{"compound": "Pd2Ge", "space_group": "P63/mmc", "system": "on the lattice of Ni2Ge", "method": "DFT (PBE)", "electronic DOS in a window of about ±0.2 eV centered on the Fermi energy [states/eV per atom]": 0.357}
{"compound": "rubidium selenide", "space_group": "Fm-3m", "system": "keeping the Rb2S lattice", "method": "DFT (PBE)", "remark": "without LO-TO splitting", "highest optical phonon frequency at Γ [cm-1]": 115}
{"compound": "CuGa5Se8", "space_group": "P-42m", "system": "-2.4% axial strain in the [110] direction", "method": "DFT-LDA", "calculated smallest valence-to-conduction band gap at the same k-point [eV]": 0.431}
{"compound": "Sn2GeSi", "space_group": "P-4m2", "system": "at 6 GPa", "method": "DFT (PBEsol)", "atomic volume [Å³/atom]": 25}
{"compound": "CaZrCd4Sb4", "space_group": "P2/m", "method": "DFT (PBEsol)", "lattice parameter along the a axis [angstrom]": 7.000, "b lattice parameter [angstrom]": 5.056, "c-axis length [angstrom]": 7.451, "density [g cm⁻³]": 6.726, "average nearest-neighbor distance [angstrom]": 2.920, "interaxial angle β in the conventional cell [deg]": 91.26}
{"compound": "In6P5N", "space_group": "P31m", "method": "GFN1-xTB (tight binding)", "bulk modulus [GPa]": 67}
{"compound": "Ag3CuNi2Sn2", "space_group": "Pm", "system": "ε_biax = +2% in the (001) plane", "method": "DFT (PBEsol)", "largest Ni–ligand distance in the first coordination shell [angstrom]": 3.078, "(001) out-of-plane strain [%]": -2.594}
{"compound": "AuAgSn2", "space_group": "P-3m1", "system": "keeping the AuInSn2 lattice", "method": "vdW-DF-cx", "electronic DOS in a window of about ±0.2 eV centered on the Fermi energy [states/eV per atom]": 0.438, "avg. Fermi velocity vF [10⁵ m/s]": 9.114}
{"compound": "2H-lead diiodide", "system": "ε_biax = -1.5% in the (0001) plane", "method": "rev-vdW-DF2", "(0001) out-of-plane strain [%]": 1.552}
{"compound": "InBPAs", "space_group": "Pmm2", "method": "DFT (r2SCAN)", "lowest ω_opt(Γ) (< 0 if imaginary) [cm-1]": 92.27}
{"compound": "MnFe2Al", "space_group": "I4/mmm", "system": "-0.75% biaxial strain in the (100) plane", "method": "DFT (PBE)", "max. atomic spin moment ms [μ_B]": 2.067}
{"compound": "FeTeSe", "space_group": "Pmn2_1", "system": "ε_biax = +2% in the (001) plane", "method": "DFT-LDA", "remark": "doubtful: the gap is so narrow that the bands may be crossed or inverted", "calculated energy band gap [eV]": 0.1}